First-principles data

Task: estimate the transition-state theory on optB88-vdW//r2SCAN+rVV10 result for the reaction O-[C3H9Si]* + HfCpCl3 → O-Hf(C5H5)Cl2* + [C3H9Si]Cl (HfCpCl3 = trichloro(cyclopentadienyl)hafnium) at a full inhibitor layer of (dimethylamino)trimethylsilane (bound by SiMe3(NMe2) + H* → SiC3H9* + C2H7N; 2.8 per nm²), less one molecule per cell, on amorphous SiO<sub>2</sub> with 4.1×10¹⁴ OH/cm² (cell footprint 1.45 nm², gas pressure set to 10 Pa) (remark: not checked against measurements; one patch of a glass that a learned potential made; the slab has a lower form; with estimated vibrations).
Answer: lg(r<sub>net</sub> / s⁻¹) per site, competing pathways excluded, T = 150 °C -14.4, lg(r<sub>net</sub> / s⁻¹) per site, competing pathways excluded, T = 250 °C -12.1 and lg(r<sub>net</sub> / s⁻¹) per site, competing pathways excluded, T = 350 °C -10.4